When one Ar atom in a-Hf2Si2O5N2 (at one cell's bottleneck, in a ring of 4 Hf, 1 Si and 5 O atoms, centred 1.85 Å from the nearest atom of the undisturbed glass, closest contact Ar to Hf 2.42 Å) is calculated with r2SCAN+rVV10 (remark: a learned potential made the glass; bonds of the glass change), the hop length is 1.6 Å, the maximum net displacement of a glass atom in the jump over the barrier is 2.8 Å, the energy barrier for that single jump from its higher-energy side at coarser settings is 0.52 eV and the single-hop migration barrier from the deeper site (coarser settings) is 1.75 eV.
When one triplet O2 molecule in a-Na2Si2O5 (at one cell's bottleneck, in a ring of 3 Na, 3 Si and 6 O atoms, centred 1.8 Å from the nearest atom of the undisturbed glass, closest contact O to Na 2.35 Å) is calculated with r2SCAN+rVV10 (remark: a learned potential made the glass; bonds of the glass change; the search can miss sites where the gas takes an electron or reacts; one of the path's saddles is unconfirmed, so the barrier may be too low), the hop length is 5.0 Å, the maximum net displacement of a glass atom in the jump over the barrier is 0.3 Å, the energy barrier for that single jump from its higher-energy side at coarser settings is 0.64 eV and the single-hop migration barrier from the deeper site (coarser settings) is 0.85 eV.
When one CO2 molecule in hydrogenated amorphous carbon (a-C:H) with 36% H (modelled as C96H54) (at one cell's bottleneck, in a ring of 23 C atoms, centred 1.52 Å from the nearest atom of the undisturbed glass, closest contact O to H 1.83 Å) is calculated with r2SCAN+rVV10 (remark: the glass is a bond-switching model; for the intact gas, which may also react with the glass), the hop length is 5.6 Å, the maximum net displacement of a glass atom in the jump over the barrier is 0.6 Å, the energy barrier for that single jump from its higher-energy side at coarser settings is 0.27 eV and the single-hop migration barrier from the deeper site (coarser settings) is 1.93 eV.
We ran r2SCAN+rVV10 on one triplet O2 molecule in a-Ta2O5 (at one cell's bottleneck, in a ring of 6 Ta and 6 O atoms, centred 1.67 Å from the nearest atom of the undisturbed glass, closest contact O to O 2.32 Å) (remark: a learned potential made the glass; bonds of the glass change; the search can miss sites where the gas takes an electron or reacts) and found that its hop length is 2.9 Å, its maximum net displacement of a glass atom in the jump over the barrier is 0.4 Å, its energy barrier for that single jump from its higher-energy side at coarser settings is 0.07 eV and its single-hop migration barrier from the deeper site (coarser settings) is 0.50 eV.
When one He atom in amorphous Y2Si2O7 (at one cell's bottleneck, in a ring of 3 Y, 3 Si and 6 O atoms, centred 1.92 Å from the nearest atom of the undisturbed glass, closest contact He to O 2.19 Å) is calculated with r2SCAN+rVV10 (remark: a learned potential made the glass), the hop length is 3.9 Å, the maximum net displacement of a glass atom in the jump over the barrier is 0.2 Å, the energy barrier for that single jump from its higher-energy side at coarser settings is 0.29 eV and the single-hop migration barrier from the deeper site (coarser settings) is 0.66 eV.
When one HCl molecule in a-TiSi2O6 (at one cell's bottleneck, in a ring of 3 Ti, 4 Si and 7 O atoms, centred 2.14 Å from the nearest atom of the undisturbed glass, closest contact H to O 1.67 Å) is calculated with r2SCAN+rVV10 (remark: a learned potential made the glass; for the intact gas, which may also react with the glass), the hop length is 5.2 Å, the maximum net displacement of a glass atom in the jump over the barrier is 0.2 Å, the energy barrier for that single jump from its higher-energy side at coarser settings is 1.14 eV and the single-hop migration barrier from the deeper site (coarser settings) is 1.54 eV.
We ran r2SCAN+rVV10 on one NO molecule in amorphous As2Se3 (at one cell's bottleneck, centred 1.96 Å from the nearest atom of the undisturbed glass, closest contact N to Se 2.66 Å) (remark: a learned potential made the glass; the search can miss sites where the gas takes an electron or reacts) and found that its hop length is 3.2 Å, its maximum net displacement of a glass atom in the jump over the barrier is 1.6 Å, its energy barrier for that single jump from its higher-energy side at coarser settings is 0.17 eV and its single-hop migration barrier from the deeper site (coarser settings) is 0.43 eV.
When one H2 molecule in amorphous GeSe (at one cell's bottleneck, centred 2.11 Å from the nearest atom of the undisturbed glass, closest contact H to Se 2.54 Å) is calculated with r2SCAN+rVV10 (remark: a learned potential made the glass), the hop length is 4.8 Å, the maximum net displacement of a glass atom in the jump over the barrier is 0.3 Å, the energy barrier for that single jump from its higher-energy side at coarser settings is 0.22 eV and the single-hop migration barrier from the deeper site (coarser settings) is 0.50 eV.
We ran r2SCAN+rVV10 on one NO molecule in densified amorphous SiO2 (at one cell's bottleneck, in a ring of 10 Si and 10 O atoms, centred 2.04 Å from the nearest atom of the undisturbed glass, closest contact N to O 2.23 Å) (remark: the glass is a bond-switching model; the search can miss sites where the gas takes an electron or reacts) and found that its hop length is 4.5 Å, its maximum net displacement of a glass atom in the jump over the barrier is 0.5 Å, its energy barrier for that single jump from its higher-energy side at coarser settings is 0.09 eV and its single-hop migration barrier from the deeper site (coarser settings) is 1.53 eV.
When one Ar atom in a-MgSiO3 (at one cell's bottleneck, in a ring of 2 Mg, 4 Si and 6 O atoms, centred 1.75 Å from the nearest atom of the undisturbed glass, closest contact Ar to O 2.41 Å) is calculated with r2SCAN+rVV10 (remark: a learned potential made the glass), the hop length is 2.9 Å, the maximum net displacement of a glass atom in the jump over the barrier is 0.8 Å, the energy barrier for that single jump from its higher-energy side at coarser settings is 0.39 eV and the single-hop migration barrier from the deeper site (coarser settings) is 1.73 eV.